Ba3Zn2In3 (Cmcm) | r²SCAN | avg. Bader charge (Ba): 1.13 e | avg. Bader charge (Zn): -0.50 e | avg. Bader charge (In): -0.80 e
cubic GaV4Se8 | r²SCAN | Ga 4s orbital occupancy per atom: 1.1 | occupied Ga 4s band centre relative to E_F: -8.16 eV | Ga 4p orbital occupancy per atom: 1.7 | V 3d orbital occupancy per atom: 3.8 | occupied V 3d band centre relative to E_F: -2.49 eV | Se 4p orbital occupancy per atom: 4.5
MgWO3(TeO3) (R3) | HSE06 | theoretical smallest direct gap: 4.90 eV | theoretical band gap in the presence of spin-orbit coupling: 4.34 eV | theoretical minimum direct band gap with spin-orbit coupling: 4.69 eV
NbNiRhIr (Pmmm) | r²SCAN | modulus of rigidity: 142 GPa | elastic modulus: 364 GPa | Poisson's coefficient ν: 0.28 | density ρ: 13.3 g cm⁻³ | bulk modulus under hydrostatic loading: 272 GPa | Ranganathan–Ostoja-Starzewski anisotropy index: 0.33
ZnBe2Se3 (Cc) | r²SCAN | density-of-states mass of conduction electrons: 0.44 m₀ | conduction band effective density of states N_c at 300 K: 7.4e+18 cm⁻³ | E_CB2 − E_CB1: 0.73 eV | hole effective mass: 0.63 m₀ | effective hole mass for density of states calculations: 1.3 m₀ | 300 K effective density of valence-band states N_V: 3.5e+19 cm⁻³
CrB2O4 (C2/c) | HSE06 | theoretical electronic band gap: 3.3 eV
BaNb(BO3)2 (R-3) | r²SCAN | magnitude of C_Q(Nb): 111 MHz | max. NQR freq. (Nb): 18.5 MHz | electric field gradient V_zz at B: 2.59 ×10²¹ V/m² | η of the EFG at B: 0.01 | magnitude of C_Q(B): 2.55 MHz | max. NQR freq. (B): 1.27 MHz
Zn3GeTe2F6 (C2) | r²SCAN | average electron effective mass: 0.22 m₀
Hf4InGaC2 (P-6m2) | r²SCAN | electronic density of states at the Fermi level N(E_F): 0.24 per eV per atom
Y2CI2 (P-3m1) | HSE06 | theoretical electronic band gap: 1.1 eV
YFe3 (P63/mmc) | r²SCAN | plasma frequency ω_p: 2.68 eV | root-mean-square Fermi velocity: 2.99 ×10⁵ m/s | interconnect figure of merit ρλ: 27.1 ×10⁻¹⁶ Ω m² | minimum plasma frequency: 2.39 eV | largest principal value of ω_p: 2.81 eV | resistivity–mean free path product along the best axis: 26.5 ×10⁻¹⁶ Ω m²
BaUZrO6 (P-31c) | r2SCAN shifted to the HSE06 gap with spin–orbit coupling | n_o(589 nm): 2.02 | index of refraction for c-polarized light (589 nm): 1.86
La6Cu8P8O3 (C222) | r²SCAN | lanthanum 5d density of states at the Fermi energy per eV per lanthanum atom: 0.12 | lanthanum 4f density of states at the Fermi energy per eV per lanthanum atom: 0.041 | copper 3d density of states at the Fermi energy per eV per copper atom: 0.066 | phosphorus 3p density of states at the Fermi energy per eV per phosphorus atom: 0.17 | oxygen 2p density of states at the Fermi energy per eV per oxygen atom: 0.009
TlFeF4 (C2/c) | r2SCAN+U shifted to the HSE06 gap | n_∞: 1.77 | electronic part of the relative permittivity (ε_el): 3.15 | optical constant n at 589 nm: 1.82 | Δn (long-wavelength limit): 0.021 | birefringence at 589 nm: 0.025 | Abbe number: 24
CaCoNiB2 (I-4m2) | r²SCAN | CIELAB lightness: 74 | CIELAB red-green coordinate a*: -2 | b* (CIELAB color): 12 | C*_ab: 12
Sc3RuGa3Sn2 (P-62m) | r²SCAN | avg. Bader charge (Sc): 1.52 e | avg. Bader charge (Ru): -1.36 e | avg. Bader charge (Ga): -0.12 e | avg. Bader charge (Sn): -1.41 e
Cs2OsBrCl5 (I4mm) | r2SCAN+rVV10 | splitting between the top valence band and the next same-spin band: 0.46 eV
Ti2TaRh5 (Pbam) | r²SCAN | electronic density of states at the Fermi level N(E_F): 0.33 per eV per atom
Heusler Rh2MnSn | r²SCAN | CIELAB lightness: 72 | CIELAB red-green coordinate a*: -2 | b* (CIELAB color): 5 | C*_ab: 6
BaCaAlF7 (P2/c) | r2SCAN shifted to the HSE06 gap | photon energy at which the direct absorption coefficient reaches 1 μm⁻¹: 9.83 eV | theoretical absorption onset relative to the band gap: 0.33 eV | photon energy at which the direct absorption coefficient reaches 10 μm⁻¹: 10.75 eV | absorption coefficient at 589 nm from direct transitions: 0.00 per μm | limiting efficiency of a 0.5-micrometre-thick solar cell based on the direct absorption spectrum: 0.0 %
BaAcGaS4 (P21/m) | HSE06 | theoretical electronic band gap: 2.7 eV
Ca3MgBr6Cl2 (C2/m) | r2SCAN+rVV10 | volume: 29 Å^3/atom
SrLaCuSe3 (P21/m) | r2SCAN+rVV10 | density-of-states mass of conduction electrons: 0.77 m₀ | conduction band effective density of states N_c at 300 K: 1.7e+19 cm⁻³ | E_CB2 − E_CB1: 0.50 eV | hole effective mass: 1.2 m₀ | effective hole mass for density of states calculations: 4.6 m₀ | 300 K effective density of valence-band states N_V: 2.5e+20 cm⁻³
Mg2Ni7 (C2/m) | r²SCAN | saturation magnetization: 0.34 T | spin polarization at the Fermi level: -56 %
Na8OBr3Cl3 (R-3m) | r2SCAN+rVV10 | d_NN(Na–O): 2.27 Å | d_NN(Na–Cl): 2.77 Å | d_NN(Na–Br): 2.90 Å
CdMn2I6 (C2/m) | r2SCAN+U+rVV10 | effective electron mass at 3° to the c direction: 1.2 m₀ | electron effective mass along b: 1.6 m₀ | m_e* (3° from a*): 6.3 m₀
Y2Pt6Sn (C2/m), Sn-119 Moessbauer spectrometry | r²SCAN | chemical isomer shift of tin relative to SnO2 or CaSnO3: 1.26 mm/s | Sn Mössbauer ΔE_Q: 1.15 mm/s | electric field gradient V_zz at Sn: -13.9 ×10²¹ V/m² | η of the EFG at Sn: 0.11
NaBeN (Cmce) | r²SCAN | average electron effective mass: 0.37 m₀
Ag3Sc3ZrTe8 (R-3m) | r2SCAN+rVV10 shifted to the HSE06 gap | n_∞: 3.49 | electronic part of the relative permittivity (ε_el): 12.2 | optical constant n at 589 nm: 3.92 | Δn (long-wavelength limit): 0.360 | birefringence at 589 nm: 0.140 | photon energy at which the direct absorption coefficient reaches 1 μm⁻¹: 0.98 eV
SrPtBi (I41md) | r2SCAN+rVV10 | hyperbolic bandwidth: 0.00 eV | mean interband ε″ (800–2500 nm): 19
Hf2ZrNi2Pd2P4 (Pm) | r²SCAN | avg. Bader charge (Hf): 1.79 e | avg. Bader charge (Zr): 1.68 e | avg. Bader charge (Ni): -0.13 e | avg. Bader charge (Pd): -0.40 e | avg. Bader charge (P): -1.05 e
Y4Sc3S8 (C2/m) | r²SCAN | bulk resistivity times mean free path along the axis where the product is largest: 19.0 ×10⁻¹⁶ Ω m²